Computed values

According to HSE06 ΔSCF, a Si atom (bonded to 1 H at 1.47 Å, 2 O at 1.61 to 1.62 Å and 1 N at 1.72 Å; 1.9 Å from the defect's centre; 4.6 Å into the amorphous Si4O5N2 from the other interface) at an O vacancy (charge +1; spin moment 1 μB; 4.7 Å into the amorphous Si4O5N2 from the interface) in a stack of Si₄O₅N₂-on-silicon system with (001) substrate orientation (remark: atoms' shifts narrowly missed their lab check; one small model of the interface; the mean of any spin-split line; atoms move off their sites; a bond of the stack has broken; the frozen core made Si's shifts 12% too large in test molecules) has a Si 2p core-level shift relative to the same atom in the defect-free structure of -0.72 eV.
According to r²SCAN ΔSCF on HSE06 geometries, a Si atom (bonded to 3 Si at 2.31 to 2.33 Å and 1 Ge at 2.37 Å; 4.0 Å from the defect's centre; 6.0 Å into the Si0.75Ge0.25 from the Si0.75Ge0.25/SiO2 interface at the channel's upper face) at C on Si's site with added H (charge 0; spin moment 1 μB; 3.1 Å into the Si0.75Ge0.25 from the Si0.75Ge0.25/SiO2 interface at the channel's upper face) in a stack of HfO₂/SiO₂ on s-Si₀.₇₅Ge₀.₂₅(001) (pseudomorphic to Si) (remark: atoms' shifts narrowly missed their lab check; one small model of the interface; the alloy is an ordered stand-in; the mean of any spin-split line; the frozen core made Si's shifts 12% too large in test molecules) has a Si 2p core-level shift relative to the same atom in the defect-free structure of -0.08 eV.
At the HSE06 ΔSCF level, a Si atom (bonded to 1 F at 1.58 Å and 3 O at 1.61 Å; bonded to the added F; 5.7 Å into the amorphous SiO2 from the other interface) at a Si dangling bond (backed by three O) with added F (charge 0; 5.6 Å into the amorphous SiO2 from the interface) in a stack of (001) silicon with a nitrided SiO₂ dielectric (remark: atoms' shifts narrowly missed their lab check; one small model of the interface; the frozen core made Si's shifts 12% too large in test molecules; includes this model's interface dipole) shows a Si 2p binding energy minus its mean over interior atoms of the silicon without the defect of 4.48 eV.
At the PBEsol ΔSCF on HSE06 geometries level, a Si atom (bonded to 3 O at 1.61 to 1.65 Å and 1 Si at 2.38 Å; 1.3 Å from the defect's centre; 1.7 Å into the amorphous SiO2 from the SiO2/HfO2 interface nearest the channel's upper face) at an O vacancy (charge 0; 1.6 Å into the amorphous SiO2 from the SiO2/HfO2 interface nearest the channel's upper face) in a stack of HfO₂/SiO₂ bilayer on (001) silicon (remark: atoms' shifts narrowly missed their lab check; one small model of the interface; a final state kept from drawing electrons into an empty level; the frozen core made Si's shifts 12% too large in test molecules; includes this model's interface dipole) shows a Si 2p binding energy minus its mean over interior atoms of the silicon without the defect of 2.74 eV, an initial-state part of ΔE_B(Si 2p) w.r.t. the mean E_B of interior sites in the Si with the defect absent of 1.10 eV and a Si 2p final-state shift, referenced to the mean peak position in the interior of the pristine Si of 1.64 eV.